amorphous InGaZnO4 with a low mass density of 4.75 g cm⁻³, In atom (with a share of the trapped electrons; neighbours O at 2.20 and 2.35 Å; nearest metal Zn at 3.32 Å; 3.19 Å from the defect) at interstitial H (charge -1; as a hydroxyl; nearest metals Ga at 2.5 Å, Zn at 2.5 Å, Ga at 2.9 Å, Zn at 2.9 Å and Zn at 3.2 Å); HSE06 ΔSCF on r²SCAN geometries (remark: not checked against measurements; a learned potential made the glass; metals trap two of the electrons, and in HSE06 such forms are almost never as stable as charge +1; includes a lasting rearrangement of the glass; without the cell's charged background, about 0.2 eV higher per unit of positive charge); core-level In 3d binding-energy shift (relative to its element's mean in the defect-free film) -0.36 eV